DFT (r2SCAN) run on thulium sulfide Tm₁₁S₁₅ [C2/m, #12] finished: ratio of the second-smallest to the smallest plasma frequency = 8.3